Simulation summary

DFT (r2SCAN) run on gallium zinc oxide (amorphous, 5 Ga per 1 Zn), 11 O atoms (those within 4 Å of the defect) at interstitial H (charge -1; as H on metal; nearest metals Ga at 1.5 Å, Ga at 2.5 Å, Ga at 2.8 Å, Ga at 2.9 Å and Ga at 2.9 Å) (remark: not checked against measurements; a learned potential made the glass; usually not the lowest form at this charge; includes a lasting rearrangement of the glass; without the cell's charged background, about 0.2 eV higher per unit of positive charge) finished: average O 1s XPS binding-energy shift (initial-state approximation, referenced to the same atoms without the defect) = -0.12 eV
DFT (r2SCAN) run on indium gallium oxide (amorphous, 2 In per 1 Ga), 15 O atoms (those within 4 Å of the defect) at an O vacancy (charge 0; the missing O was bonded to 4 In; nearest metals In at 1.7 Å, In at 1.9 Å, In at 2.3 Å, In at 2.4 Å and Ga at 3.5 Å) (remark: not checked against measurements; a learned potential made the glass; it may ionize in a larger cell) finished: average O 1s XPS binding-energy shift (initial-state approximation, referenced to the same atoms without the defect) = 0.13 eV